Simulation summary

trigonal TiVPt$_3$Si$_5$ in P3m1, No. 156, silver replacing platinum ($\mathrm{Ag_{Pt}}$) (site 3 of 3), on 1 of 9 sublattice sites | r2SCAN+rVV10 | DOS within ~0.4 eV of E$_F$: 0.536 states/eV per atom | degree of spin polarisation around E$_F$: 16.63 % | net spin magnetization integrated over the cell: 5.598 μB | maximum site-projected spin moment: 1.684 μB
phi-AgIn$_2$ in I4/mcm, No. 140, (100) surface plane, 13.6-Å-thick slab | r2SCAN meta-GGA | mean NN distance: 2.895 angstrom | slab thickness d between the centres of the outermost atoms: 12.31 angstrom | separation of the closest pair of atoms: 2.829 angstrom
Ba2Cu3O5 in Cmmm, neutral Cu vacancy (site 2 of 2), 50-atom cell, from the pure elements | HSE06 hybrid DFT (remark: doubtful: it includes the strain energy of another functional's geometry) | ΔE$_f$: 0.92 eV
BaSrGa4O8 in P-31m | HSE06 hybrid DFT | calculated maximum bandgap in the neighbourhood of the Fermi energy: 4.587 eV | calculated HOMO-LUMO gap: 4.587 eV
trigonal BaCaAg$_2$As$_2$ in P-3m1, No. 164, lead replacing silver ($\mathrm{Pb_{Ag}}$), on 1 of 8 sublattice sites | r2SCAN meta-GGA | substitution energy E$_{sub}$: 1.50 eV
orthorhombic Ti$_2$PtAl$_3$ in Imma, No. 74, neutral interstitial oxygen ($\mathrm{O_{i}}$), 24 atoms per supercell | DFT (PBEsol) | DOS within ~0.4 eV of E$_F$: 0.646 states/eV per atom
trigonal Zr$_3$PtCu$_2$Al$_3$ in P31m, No. 157, neutral vacancy on the zirconium sublattice ($\mathrm{V_{Zr}}$), 27 atoms per supercell | r2SCAN meta-GGA | DOS within ~0.4 eV of E$_F$: 0.590 states/eV per atom
tetragonal Pt$_5$Al in P4/mmm, No. 123 | r2SCAN+SOC (remark: doubtful: it includes the strain energy of another functional's geometry) | enthalpy of formation: -0.40 eV atom⁻¹
trigonal Ba$_3$LaFe$_2$O$_9$ in P-3m1, No. 164 | r2SCAN meta-GGA | DOS within ~0.4 eV of E$_F$: 0.146 states/eV per atom | degree of spin polarisation around E$_F$: 86.67 % | maximum site-projected spin moment: 2.989 μB
orthorhombic RaAg$_2$SnSe$_4$ in I222, No. 23, neutral selenium-on-tin antisite defect ($\mathrm{Se_{Sn}}$), vs. pure elements, 32 atoms/cell | DFT (PBEsol) | ΔE$_f$: 2.22 eV
monoclinic NaAsS$_2$ in C2/c, No. 15, (001) surface plane, 13.7-Å-thick slab | HSE06 hybrid DFT | ionization potential (IP): 5.51 eV
tetragonal MnCoZn$_2$ in I4/mmm, No. 139, (100) surface plane, 7.3-Å-thick slab | DFT (PBEsol) | surface energy: 1.80 J/m^2
Nb2TiC3 in C2/m, (010) surface, 4.7 Å film | SevenNet-l3i5 (machine-learned potential) | surface energy: 3.00 J/m^2
monoclinic ordered Mg$_{0.5}$Hg$_{0.5}$Se in Cm, No. 8 | HSE06 hybrid DFT | calculated band gap: 1.48 eV
rhombohedral NiIn$_4$ in R-3m, No. 166, zinc replacing indium ($\mathrm{Zn_{In}}$) (12-fold site), on 1 of 28 sublattice sites | DFT (PBEsol) | DOS within ~0.4 eV of E$_F$: 0.447 states/eV per atom
tetragonal Mg$_4$AlSn in P4/mmm, No. 123 | DFT (PBEsol) | calculated band gap: 0.00 eV
tetragonal VMo$_4$GeSi$_2$ in I4/mcm, No. 140, (101) surface plane, 6.5-Å-thick slab | HSE06 hybrid DFT | calculated band gap: 0.00 eV
orthorhombic ordered In$_{0.375}$Ga$_{0.625}$As in Fmm2, No. 42, tin replacing arsenic ($\mathrm{Sn_{As}}$) (next to 4 Ga), on 1 of 16 sublattice sites | HSE06 hybrid DFT | calculated maximum bandgap in the neighbourhood of the Fermi energy: 0.282 eV | calculated HOMO-LUMO gap: 0.000 eV
orthorhombic MnSbS$_2$Cl in Pnma, No. 62, (010) surface plane, 7.5-Å-thick slab | sX-LDA (remark: not the ground state) | total magnetic moment per atom: 1.00 μB per atom
orthorhombic WCoPt in Imm2, No. 44 | r2SCAN meta-GGA | DOS within ~0.2 eV of E$_F$: 0.708 states/eV per atom | avg. Fermi velocity v$_F$: 4.342 10⁵ m/s
trigonal TaMoS$_2$Se$_2$ in P3m1, No. 156 | r2SCAN meta-GGA | DOS within ~0.4 eV of E$_F$: 0.339 states/eV per atom
SrSiO3 in Pna21, (010) surface, 22.5 Å film | HSE12s | calculated band gap: 5.59 eV
cubic Mn$_3$Fe$_8$Si$_5$ in Pm-3m, No. 221, neutral silicon-on-iron antisite defect ($\mathrm{Si_{Fe}}$), vs. pure elements, 32 atoms/cell | DFT (PBEsol) | ΔE$_f$: 1.79 eV
monoclinic Ba$_2$Au$_2$Sn in C2/m, No. 12 | HSE06 hybrid DFT | calculated band gap: 0.00 eV